Simulation summary

Q: What does DFT-r2SCAN give for a N dopant on an O site in tetragonal Sr₂CoO₂Br₂ (space group I4/mmm, No. 139) (1 in 10)?
A: The DOS near EF (about ±0.4 eV) is 0.062 states/eV per atom, the spin polarization P close to the Fermi level is -19.19 %, the total spin moment per cell is 14 μB and the maximum site-projected spin moment is 2.486 μB.

Q: What does DFT-r2SCAN give for a Sc dopant on a Fe site (next to 4 Fe and 4 Ge) in cubic Fe₂CoGe (space group F4̄3m, No. 216) (1 in 16)?
A: The DOS near EF (about ±0.4 eV) is 0.568 states/eV per atom, the spin polarization P close to the Fermi level is -31.92 %, the total spin moment per cell is 45.12 μB and the maximum site-projected spin moment is 2.919 μB.